First-principles data

We ran PBEsol ΔSCF on r2SCAN+rVV10 geometries on an F atom (bonded to B, and to Al of the surface; one of 2 alike) of intact adsorbed BF3 on a-Al2O3 (7.2 F/nm²) (adsorbed at an areal density of 0.90/nm²) (remark: not checked against measurements; one small patch, and a learned potential made the glass; the surface is metastable, as it has a lower form; a bond of the surface opens) and found that its ΔBE(F 1s) vs. F bonded to B in BF3(g) is -1.39 eV.
We ran PBEsol ΔSCF on r2SCAN geometries on a F–F defect pair (F_O–F_O) in monoclinic HfO2 (P2_1/c) (charge 0, on the O site with 3 Hf at 2.04 to 2.14 Å, atom: F with 3 Hf at 2.15 to 2.58 Å, 1 F at 2.27 Å and 5 O at 2.50 to 2.72 Å, part of the defect) (remark: such values missed their lab check, which had only other elements) and found that its F 1s core-level binding energy shift relative to substitutional F on the O site in charge state +1 is -0.92 eV.
When an F atom (in C4F5; bonded to C, and to Ru of the surface) of reacted hexafluorobutadiene (split into F (on Ru) and C4F5 (on O and Ru)) on Ru(0001), with a quarter layer of O in hcp hollows (2×2) (coverage 0.99 per nm²) is calculated with r2SCAN ΔSCF on r2SCAN+rVV10 geometries (remark: not checked against measurements; other products may be lower), the F 1s binding energy shift relative to F bonded to C in gas-phase C4F6 (1.31 Å from its heavy neighbor), with the adsorbate-free surface's work function added is -4.17 eV, the initial-state part of the F 1s shift (relative to F bonded to C in gaseous C4F6, 1.31 Å from its heavy neighbour, after adding the adsorbate-free surface's work function) is -0.82 eV and the final-state (screening) part of the F 1s shift (relative to F bonded to C in gaseous C4F6, 1.31 Å from its heavy neighbour, after adding the adsorbate-free surface's work function) is -3.35 eV.
We ran RPBE ΔSCF on r2SCAN+rVV10 geometries on an F atom (bonded to 2 Cu of the surface; one of 3 alike) of reacted SF6 (split into F3S (with no bond to the surface) and 3 × F (on Cu)) on adsorbate-free Cu(111) (adsorbed at an areal density of 1.14/nm²) (remark: not checked against measurements; other products may be lower) and found that its F 1s core-electron binding energy shift (ΔCEBE) relative to F bound to S in an isolated SF6 molecule once the adsorbate-free substrate's work function is added is -6.81 eV.
When a F–H defect pair (F_O–H_i) in monoclinic O2Zr (P2_1/c) (charge 0, on the O site with 3 Zr at 2.05 to 2.16 Å, atom: F with 3 Zr at 2.17 to 2.31 Å and 6 O at 2.54 to 2.81 Å, part of the defect) is calculated with r2SCAN ΔSCF (remark: such values missed their lab check, which had only other elements), the F 1s core-level binding energy shift relative to substitutional F on the O site in charge state +1 is -0.55 eV, the F 1s BE shift due to initial-state effects, relative to the F-on-O defect at q = +1 is -0.43 eV and the F 1s XPS shift due to final-state effects (referenced to fluorine substituting for oxygen in the +1 charge state) is -0.12 eV.
When an F atom (bonded to C; one of 3 alike) of intact adsorbed CF3COOH on adsorbate-free Mo(110) (adsorbed at an areal density of 0.89/nm²) is calculated with r2SCAN ΔSCF on r2SCAN+rVV10 geometries (remark: not checked against measurements), the F 1s core-electron binding energy shift (ΔCEBE) relative to F bound to C in an isolated CF3COOH molecule once the adsorbate-free substrate's work function is added is -2.24 eV, the initial-state term of ΔEB(F 1s) relative to F attached to C in CF3COOH gas, after adding the work function Φ of the adsorbate-free surface is -0.27 eV and the final-state relaxation contribution to the F 1s chemical shift from fluorine bonded to carbon in the free CF3COOH molecule, vacuum-referenced by adding the adsorbate-free surface's work function is -1.97 eV.
When an F atom (in CF; bonded to C) of reacted CF2 (split into CF (on Ir and O) and F (on Ir)) on Ir(111) with one fcc-bound O atom per four top-layer Ir atoms (2×2 periodicity) (adsorbed at an areal density of 0.98/nm²) is calculated with RPBE ΔSCF on r2SCAN+rVV10 geometries (remark: not checked against measurements; other products may be lower), the F 1s core-electron binding energy shift (ΔCEBE) relative to F bound to C in an isolated CF2 molecule once the adsorbate-free substrate's work function is added is -3.84 eV.
When an F atom (in C4F5; bonded to C; F-C 1.30 Å) of reacted hexafluorobutadiene (split into C5H3F5 (with CH3 from the slab, with no bond to the surface) and F (on Si)) on amorphous SiO2 with a surface Si-CH3 density of 4.1 nm⁻² (adsorbed at an areal density of 0.69/nm²) is calculated with PBEsol ΔSCF on r2SCAN+rVV10 geometries (remark: not checked against measurements; one small patch, and a learned potential made the glass; other products may be lower), the shift in fluorine 1s binding energy from that of fluorine bonded to carbon at a distance of 1.35 Å in C4F6 vapour is -0.15 eV.